Crystal  Space group  Theory  Result
Li3PTe4  Pmn21  PET-OMat-S (machine-learned potential)  shear modulus (Hill average) 8.38 GPa; Young's modulus (Hill average) 21.96 GPa; highest zone-centre vibration of the computed cell 360.8 cm⁻¹; Poisson's ratio (Hill average) 0.310; longitudinal speed of sound in a polycrystal 2.806 km/s; transverse speed of sound in a polycrystal 1.474 km/s
SrScPt2Zn  I-4m2  PET-MAD-S 1.6 (machine-learned potential)  shear modulus (Hill average) 29.07 GPa; Young's modulus (Hill average) 78.06 GPa; elastic constant C11 106.4 GPa; elastic constant C12 64.04 GPa; elastic constant C13 67.72 GPa; elastic constant C33 138.7 GPa
AsBa$_4$HgP$_3$Zn  P1, no. 1  SevenNet-0 (machine-learned potential)  shear modulus (Hill average) 13.56 GPa; Young's modulus (Hill average) 35.46 GPa; highest zone-centre vibration of the computed cell 256.7 cm⁻¹; energy of mixing from Ba4Hg2AsP3 and Ba4Zn2AsP3 in the P1 structure -0.489 meV/atom; Poisson's ratio (Hill average) 0.308; longitudinal speed of sound in a polycrystal 3.120 km/s
Al$_7$As$_4$P$_3$  Cm, no. 8  MACE-MPA-0 (machine-learned potential)  shear modulus (Hill average) 38.83 GPa; Young's modulus (Hill average) 101.8 GPa; Poisson's ratio (Hill average) 0.311; Vickers hardness (empirical estimate) 5.864 GPa
CaGa$_2$Pt$_2$  P4/nmm, no. 129  PET-MAD-S 1.6 (machine-learned potential)  shear modulus (Hill average) 20.64 GPa; Young's modulus (Hill average) 57.71 GPa; elastic constant C11 113.0 GPa; elastic constant C12 68.97 GPa; elastic constant C13 104.2 GPa; elastic constant C33 147.3 GPa
magnesium orthovanadate (Mg$_3$V$_2$O$_8$)  R-3m, no. 166  HSE06  shear modulus (Hill average) 70.10 GPa; Young's modulus (Hill average) 176.8 GPa; elastic constant C11 206.6 GPa; elastic constant C12 67.39 GPa; elastic constant C13 81.72 GPa; elastic constant C33 242.9 GPa
Ga$_2$NSc$_6$  Fm-3m, no. 225  PET-MAD-S 1.6 (machine-learned potential)  shear modulus (Hill average) 41.91 GPa; Young's modulus (Hill average) 108.2 GPa; elastic constant C11 125.2 GPa; elastic constant C12 66.40 GPa; elastic constant C44 53.16 GPa; Poisson's ratio (Hill average) 0.290
Hg2Zn3Te5  R3m  Stillinger-Weber (force field)  shear modulus (Hill average) 17.75 GPa; Young's modulus (Hill average) 47.49 GPa; elastic constant C11 79.33 GPa; elastic constant C12 38.48 GPa; elastic constant C13 33.35 GPa; elastic constant C33 71.44 GPa